Formula & System & Functional & Remark & Nuclear quadrupole coupling constant C_Q of ⁶⁷Zn [MHz] \\
\hline
amorphous multicomponent oxide with In, Ga and Zn cations in a mole ratio of 1:4:1 & Zn atom (bonded to 4 O at 1.97 to 2.11 Å), quenched structure 8, no defects & LAK on r2SCAN geometries & such values missed their lab check; a learned potential made the glass & -21.7 \\
amorphous multicomponent oxide with In, Ga and Zn cations in a mole ratio of 2:1:1 & Zn atom (bonded to 4 O at 1.94 to 2.11 Å), quenched structure 8, no defects & LAK on r2SCAN geometries & such values missed their lab check; a learned potential made the glass & 21.8 \\
amorphous multicomponent oxide with In, Ga and Zn cations in a mole ratio of 3:1:1 & Zn atom (bonded to 5 O; 3.93 Å from the defect) at interstitial H (charge -1; as H on metal; nearest metals In at 1.8 Å, In at 2.3 Å, In at 2.7 Å, In at 3.0 Å and Ga at 3.2 Å) & HSE06 on r2SCAN geometries & such values missed their lab check; a learned potential made the glass; usually not the lowest form at this charge & -25.5 \\
Ga-Zn-O in the amorphous phase (Ga:Zn at. ratio 1:5) & Zn atom (bonded to 4 O at 1.91 to 2.08 Å) (the higher in coupling of 2 such), quenched structure 4, no defects & LAK on r2SCAN geometries & such values missed their lab check; a learned potential made the glass & 30.6 \\